First-principles data

In₂NP in Pmm2, #25, Inᵢ[0] center, 24-atom cell, μi = μi(pure element) by r2SCAN+D4 (remark: doubtful: it includes the strain energy of another functional's geometry) -> defect formation energy 3.49 eV
AlRuZr in P31m, #157, v_{Al}[0] center, 27-atom cell, μi = μi(pure element) by BEEF-vdW (remark: doubtful: it includes the strain energy of another functional's geometry) -> defect formation energy 2.59 eV